{"compound": "gas-phase reaction SeEt2 → SeEt + Et", "method": "CCSD(T)//PBE0-D3(BJ)", "bond dissociation energy at 298 K (as an enthalpy) [kJ/mol]": 269.0}
{"compound": "gas-phase reaction Nb(NtBu)I3 → Nb(NtBu)I2 + I", "method": "ωB97M-V//PBE0-D3(BJ)", "remark": "not checked against measurements; unsure, as CCSD(T) disagrees", "bond dissociation energy at 298 K (as an enthalpy) [kJ/mol]": 283.4, "Gibbs free energy of reaction at 298 K and 1 bar [kJ/mol]": 234, "Gibbs free energy of reaction at 500 K and 1 bar [kJ/mol]": 199, "Gibbs free energy of reaction at 700 K and 1 bar [kJ/mol]": 163}
{"compound": "gas-phase reaction BMe2(OMe) → BMe(OMe) + Me", "method": "ωB97M-V//PBE0-D3(BJ)", "remark": "not checked against measurements", "bond dissociation energy at 298 K (as an enthalpy) [kJ/mol]": 437.0, "Gibbs free energy of reaction at 298 K and 1 bar [kJ/mol]": 388, "Gibbs free energy of reaction at 500 K and 1 bar [kJ/mol]": 354, "Gibbs free energy of reaction at 700 K and 1 bar [kJ/mol]": 321}
{"compound": "gas-phase reaction RuBr2 → RuBr + Br", "method": "r²SCAN-D4//PBE0-D3(BJ)", "remark": "not checked against measurements; spin-orbit coupling is treated only roughly", "bond dissociation energy at 298 K (as an enthalpy) [kJ/mol]": 362.0}
{"compound": "the gas-phase reaction YCl3(OMe2) → YCl3 + Me2O", "method": "CCSD(T)//PBE0-D3(BJ)", "remark": "not checked against measurements", "bond dissociation energy at 298 K (as an enthalpy) [kJ/mol]": 142.5}
{"compound": "gas-phase reaction Ge(NH2)4 → Ge(NH2)3 + NH2", "method": "r²SCAN-D4//PBE0-D3(BJ)", "remark": "not checked against measurements", "bond dissociation energy at 298 K (as an enthalpy) [kJ/mol]": 338.4}
{"compound": "gas-phase reaction Zr(NHMe)(NMe2)3 → Zr(NMe2)3 + NHMe", "method": "ωB97M-V//PBE0-D3(BJ)", "remark": "not checked against measurements", "bond dissociation energy at 298 K (as an enthalpy) [kJ/mol]": 388.2, "Gibbs free energy of reaction at 298 K and 1 bar [kJ/mol]": 340, "Gibbs free energy of reaction at 500 K and 1 bar [kJ/mol]": 305, "Gibbs free energy of reaction at 700 K and 1 bar [kJ/mol]": 271}
{"compound": "the gas-phase reaction Si(SiMe3)4 → Si(SiMe3)3 + SiMe3", "method": "ωB97M(2)//PBE0-D3(BJ)", "bond dissociation energy at 298 K (as an enthalpy) [kJ/mol]": 329.2}
{"compound": "gas-phase reaction WO2(NMe2)2 → WO2(NMe2) + NMe2", "method": "r²SCAN-D4//PBE0-D3(BJ)", "remark": "not checked against measurements", "bond dissociation energy at 298 K (as an enthalpy) [kJ/mol]": 353.3}
{"compound": "gas-phase reaction SnCl3(OH) → SnCl2(OH) + Cl", "method": "ωB97M(2)//PBE0-D3(BJ)", "bond dissociation energy at 298 K (as an enthalpy) [kJ/mol]": 355.7}
{"compound": "gas-phase reaction PCl2 → PCl + Cl", "method": "CCSD(T)//PBE0-D3(BJ)", "bond dissociation energy at 298 K (as an enthalpy) [kJ/mol]": 311.3}
{"compound": "gas-phase reaction Zr(OMe)4(NMe3) → Zr(OMe)4 + NMe3", "method": "ωB97M-V//PBE0-D3(BJ)", "remark": "not checked against measurements", "bond dissociation energy at 298 K (as an enthalpy) [kJ/mol]": 71.8, "Gibbs free energy of reaction at 298 K and 1 bar [kJ/mol]": 30, "Gibbs free energy of reaction at 500 K and 1 bar [kJ/mol]": 1, "Gibbs free energy of reaction at 700 K and 1 bar [kJ/mol]": -27}
{"compound": "gas-phase reaction Pd(PF3)2 → Pd(PF3) + PF3", "method": "ωB97M(2)//PBE0-D3(BJ)", "remark": "not checked against measurements", "bond dissociation energy at 298 K (as an enthalpy) [kJ/mol]": 126.4}
{"compound": "gas-phase reaction SiMe3(StBu) → SiMe3 + StBu", "method": "PBE0-D3(BJ)", "remark": "not checked against measurements", "bond dissociation energy at 298 K (as an enthalpy) [kJ/mol]": 361.7, "entropy of reaction, ΔS_rxn (T = 298 K, P = 1 bar) [J/(mol K)]": 182}
{"compound": "gas-phase reaction Rh(acac)(C2H4)2 → Rh(acac)(C2H4) + C2H4", "system": "acac: acetylacetonato", "method": "CCSD(T)//PBE0-D3(BJ)", "remark": "not checked against measurements", "bond dissociation energy at 298 K (as an enthalpy) [kJ/mol]": 184.6}
{"compound": "the gas-phase reaction TaF4(NiPr2) → TaF4 + NiPr2", "method": "CCSD(T)//PBE0-D3(BJ)", "remark": "not checked against measurements", "bond dissociation energy at 298 K (as an enthalpy) [kJ/mol]": 369.6}
{"compound": "gas-phase reaction Te(SiH3)2 → Te(SiH3) + SiH3", "method": "ωB97M-V//PBE0-D3(BJ)", "remark": "spin-orbit coupling is treated only roughly", "bond dissociation energy at 298 K (as an enthalpy) [kJ/mol]": 261.9, "Gibbs free energy of reaction at 298 K and 1 bar [kJ/mol]": 218, "Gibbs free energy of reaction at 500 K and 1 bar [kJ/mol]": 185, "Gibbs free energy of reaction at 700 K and 1 bar [kJ/mol]": 153}
{"compound": "the gas-phase reaction Ge(hfac)2 → Ge(hfac) + hfac", "system": "hfac: hexafluoroacetylacetonato", "method": "ωB97M-V//PBE0-D3(BJ)", "remark": "not checked against measurements", "bond dissociation energy at 298 K (as an enthalpy) [kJ/mol]": 320.0, "Gibbs free energy of reaction at 298 K and 1 bar [kJ/mol]": 259, "Gibbs free energy of reaction at 500 K and 1 bar [kJ/mol]": 214, "Gibbs free energy of reaction at 700 K and 1 bar [kJ/mol]": 169}
{"compound": "gas-phase reaction PtF → Pt + F", "method": "ωB97M-V//PBE0-D3(BJ)", "remark": "not checked against measurements; spin-orbit coupling is treated only roughly; a ground state's spin is unsure", "bond dissociation energy at 298 K (as an enthalpy) [kJ/mol]": 307.4, "Gibbs free energy of reaction at 298 K and 1 bar [kJ/mol]": 277, "Gibbs free energy of reaction at 500 K and 1 bar [kJ/mol]": 256, "Gibbs free energy of reaction at 700 K and 1 bar [kJ/mol]": 234}
{"compound": "gas-phase reaction TaCl4(O2CH) → TaCl4 + O2CH", "method": "ωB97M-V//PBE0-D3(BJ)", "remark": "not checked against measurements", "bond dissociation energy at 298 K (as an enthalpy) [kJ/mol]": 401.5, "Gibbs free energy of reaction at 298 K and 1 bar [kJ/mol]": 344, "Gibbs free energy of reaction at 500 K and 1 bar [kJ/mol]": 304, "Gibbs free energy of reaction at 700 K and 1 bar [kJ/mol]": 266}
{"compound": "gas-phase reaction GeMe3I → GeMe3 + I", "method": "CCSD(T)//PBE0-D3(BJ)", "bond dissociation energy at 298 K (as an enthalpy) [kJ/mol]": 309.6}
{"compound": "the gas-phase reaction AsH2(NEt2) → AsH2 + NEt2", "method": "ωB97M-V//PBE0-D3(BJ)", "remark": "not checked against measurements", "bond dissociation energy at 298 K (as an enthalpy) [kJ/mol]": 214.1, "Gibbs free energy of reaction at 298 K and 1 bar [kJ/mol]": 162, "Gibbs free energy of reaction at 500 K and 1 bar [kJ/mol]": 127, "Gibbs free energy of reaction at 700 K and 1 bar [kJ/mol]": 93}
{"compound": "the gas-phase reaction ZnMeBr → ZnBr + Me", "method": "CCSD(T)//PBE0-D3(BJ)", "remark": "the same calculation in ωB97M-V missed its lab check", "bond dissociation energy at 298 K (as an enthalpy) [kJ/mol]": 322.5}
{"compound": "the gas-phase reaction SnMe3(OMe) → SnMe2(OMe) + Me", "method": "ωB97M(2)//PBE0-D3(BJ)", "bond dissociation energy at 298 K (as an enthalpy) [kJ/mol]": 293.1}
{"compound": "gas-phase reaction ZrF4(CO) → ZrF4 + CO", "method": "ωB97M-V//PBE0-D3(BJ)", "remark": "not checked against measurements", "bond dissociation energy at 298 K (as an enthalpy) [kJ/mol]": 25.8, "Gibbs free energy of reaction at 298 K and 1 bar [kJ/mol]": -10, "Gibbs free energy of reaction at 500 K and 1 bar [kJ/mol]": -36, "Gibbs free energy of reaction at 700 K and 1 bar [kJ/mol]": -62}
{"compound": "the gas-phase reaction Ge(NH2)2(NMe2)2 → Ge(NH2)2(NMe2) + NMe2", "method": "ωB97M(2)//PBE0-D3(BJ)", "remark": "not checked against measurements", "bond dissociation energy at 298 K (as an enthalpy) [kJ/mol]": 318.0}
{"compound": "the gas-phase reaction SbH2(OiPr) → SbH2 + OiPr", "method": "ωB97M-V//PBE0-D3(BJ)", "remark": "not checked against measurements", "bond dissociation energy at 298 K (as an enthalpy) [kJ/mol]": 269.2, "Gibbs free energy of reaction at 298 K and 1 bar [kJ/mol]": 220, "Gibbs free energy of reaction at 500 K and 1 bar [kJ/mol]": 186, "Gibbs free energy of reaction at 700 K and 1 bar [kJ/mol]": 152}
{"compound": "the gas-phase reaction GeF4(PMe3) → GeF4 + PMe3", "method": "PBE0-D3(BJ)", "remark": "not checked against measurements", "bond dissociation energy at 298 K (as an enthalpy) [kJ/mol]": 85.5, "entropy of reaction, ΔS_rxn (T = 298 K, P = 1 bar) [J/(mol K)]": 150}
{"compound": "gas-phase reaction AlMeCl2(AsH3) → AlMeCl2 + AsH3", "method": "CCSD(T)//PBE0-D3(BJ)", "bond dissociation energy at 298 K (as an enthalpy) [kJ/mol]": 44.4}
{"compound": "gas-phase reaction SbMe2(hmds) → SbMe2 + hmds", "system": "hmds: bis(trimethylsilyl)amido", "method": "ωB97M(2)//PBE0-D3(BJ)", "remark": "not checked against measurements", "bond dissociation energy at 298 K (as an enthalpy) [kJ/mol]": 297.2}
{"compound": "gas-phase reaction MoCl(NH2)4 → MoCl(NH2)3 + NH2", "method": "ωB97M(2)//PBE0-D3(BJ)", "remark": "not checked against measurements; a ground state's spin is unsure", "bond dissociation energy at 298 K (as an enthalpy) [kJ/mol]": 272.4}
{"compound": "gas-phase reaction GaMe2(nBu) → GaMe2 + nBu", "method": "ωB97M(2)//PBE0-D3(BJ)", "remark": "not checked against measurements", "bond dissociation energy at 298 K (as an enthalpy) [kJ/mol]": 306.9}